Calculated properties

| Formula | Symmetry | System | Theory | Remark | Result |
|---|---|---|---|---|---|
| bare RuAl(110) | - | surface Ru atom (bonded to 6 Al and 4 Ru, and to Cl and Al of the adsorbate; 0.1 Å above the adsorbate-free surface's top heavy atom) beside reacted AlCl3 (split into AlCl2 (on Ru) and Cl (on Al and Ru)), coverage 1.00 per nm² | RPBE ΔSCF on r2SCAN+rVV10 geometries | its lab check passed, but had no case like this; other products may be lower | Ru 3d5/2 relative binding energy (substrate line set to zero) 0.11 eV |
| dissociative attachment of a free electron to SiH(NCO) (gas phase, products Si(NCO)⁻ and H) | - | - | ωB97M-V//ωB97X-D3(BJ) | not checked against measurements | thermochemical threshold at 0 K 1.98 eV |
| reaction Zr(CH3)* → Zr(CH2)* + H* on Si-terminated ZrSi2(021) (axes c < a < b) | - | - | RPBE//rev-vdW-DF2 | the barrier may be too low, as DFT didn't follow the whole path | Ea from the adsorbed reactant 1.35 eV |
| aqueous cleavage of the Si-Ge bond of Si(OSiH3)(GeH3)2-GeH3 (a cluster model of SiGe under its native oxide) by water | - | 3 further explicit waters, in pure water, direct path with no adduct | B3LYP-D4/C-PCM | this method missed its lab check; ωB97M-V's barriers for Ge and SiGe are far above those from measured etch rates | rise in G at 25 °C evaluated between the same two points as the ωB97M-V barrier 104.7 kJ mol⁻¹ |
| the gas-phase silylation Nb(N(CH3)2)5 + SiH4 → Nb(N(CH3)2)4(SiH3) + HN(CH3)2 | - | - | r2SCAN-D4//ωB97X-D3(BJ) | not checked against measurements | singlet TS enthalpy relative to isolated reactants (T = 298 K) 110.7 kJ mol⁻¹ |
| titanium-doped o-Hf₀.₅Zr₀.₅O₂ (Pbcn), dopant content 6.25% of cation sites | - | clamped to the polar phase's (001) plane at -3% biaxial strain, in its own lowest orientation, one quasi-random Hf15Zr15Ti2O64 cell | PBEsol | not checked against measurements | total energy relative to the ferroelectric orthorhombic (Pca2_1) film -2.6 meV per formula unit |
| amorphous SiO₂ with 4.1 OH per 100 Å² of surface | - | reaction Mo(cht)(CO)3 → Mo(cht)(CO)2* + CO (Mo(cht)(CO)3 = tricarbonyl(cycloheptatriene)molybdenum) at a full inhibitor layer of trimethoxy(propyl)silane (bound by Si(nPr)(OMe)3 + H* → SiC5H13O2* + CH4O; 2.8 per nm²), less one molecule per cell,, 1.45 nm² cell | ωB97M-V//r2SCAN+rVV10 | not checked against measurements; from a constrained structure, not a true saddle; one patch of a glass that a learned potential made; the slab has a lower form | ΔETS (vs. separated reactants) 0.24 eV; energy barrier with respect to the adsorbed state 1.27 eV; change in transition-state energy due to the inhibitor (inhibited − uninhibited, most favorable site on each) -0.11 eV |
| amorphous Al₂O₃ with 7.2 OH per 100 Å² of surface | - | reaction O-[C4H12NSi]* + MoOF4 → O-MoOF3* + [C4H12NSi]F at a full inhibitor layer of bis(dimethylamino)dimethylsilane (bound by SiMe2(NMe2)2 + H* → SiC4H12N* + C2H7N; 1.8 per nm²), 1.11 nm² cell | optB88-vdW//r2SCAN+rVV10 | not checked against measurements; from a constrained structure, not a true saddle; one patch of a glass that a learned potential made; other bonds change too; the slab has a lower form | ΔETS (vs. separated reactants) 0.19 eV; energy barrier with respect to the adsorbed state 1.53 eV |
| Ru(0001) (clean surface) | - | Co atom (bonded to 7 C, and to 2 Ru of the surface) of intact adsorbed CoCp(CO)2, coverage 0.99 per nm² | PBEsol ΔSCF on r2SCAN+rVV10 geometries | its lab check passed, but had no case like this; its calibration, in a metal, may not carry over; at best metastable, as a reacted form is lower; less sure for a transition metal in a compound | Co 2p3/2 binding energy (referenced to the Fermi level, calibrated to one measured line) 779.11 eV |
| InAs (F-43m) with Te on 6.25% of the As sites (1.1×10²¹ cm⁻³) | - | periodic array of neutral dopants, at the undoped r2SCAN+rVV10 lattice, no spin-orbit coupling | r2SCAN | the same calculation in HSE06 missed its lab check | calculated bandgap shift upon doping, measured between the host-like band edges 0.069 eV |
| Ir(111): CCH₂CH₂C* → 2 CH₂C* | - | - | harmonic transition-state theory on RPBE//rev-vdW-DF2 | - | log10 k_fwd (s⁻¹) at 200 °C -1.6; log10 k_fwd (s⁻¹) at 300 °C 1.2; log10 k_fwd (s⁻¹) at 400 °C 3.1; 300 °C reverse rate constant per site at unit coverages, log10(k/s⁻¹) 1.9 |
| gaseous ReO | - | name: rhenium monoxide | r2SCAN-D4//ωB97X-D3(BJ) | the doublet is spin-contaminated, so the true gap may differ much; a ground state's spin is unsure; lacks the spin-orbit correction | ΔEel(quartet → doublet) -0.04 eV |
| gas-phase ion-pair dissociation e⁻ + Si₂H₃ → SiHSiH⁺ + H⁻ + e⁻ | - | parent molecule: disilenyl radical | PBE0-D3(BJ)//ωB97X-D3(BJ) | not checked against measurements | thermochemical threshold at 0 K 9.57 eV |
| PdAl | P2₁3 | off-center N_Pd | PBEsol | not checked against measurements; a host atom left its site as it relaxed | formation energy above that of the most favorable N site, at the Pd-rich extreme where the formation energy of a native defect falls to zero 1.35 eV; formation energy above that of the most favorable N site, at the Al-rich extreme where the formation energy of a native defect falls to zero 0.00 eV; E_f − E_f,min for N sites at mid-range chemical potentials 0.55 eV |
| perovskite polymorph of CaGeO₃ | - | stress-free, space group Pnma, pseudocubic axes a ≤ b ≤ c | LDA | the same calculation in PBEsol on the r2SCAN+rVV10 structure missed its lab check | ε∞,aa 4.38; ε^∞_bb 4.42; optical dielectric constant along the c axis 4.42 |
| InGaZnO₄ (amorphous, bare surface) | - | O atom (in C2H5O; bonded to C, and to 2 Zn of the surface) of reacted Si(OEt)4 (split into C6H15O3Si (on O and Zn) and C2H5O (on Zn)), coverage 0.86 per nm² | PBEsol ΔSCF on r2SCAN+rVV10 geometries | its lab check passed, but had no case like this; one small patch, and a learned potential made the glass; other products may be lower | BE(O 1s) relative to E_vac of the surface prior to adsorption (single-line experimental calibration) 537.08 eV; O 1s relative binding energy (substrate line set to zero) 1.00 eV |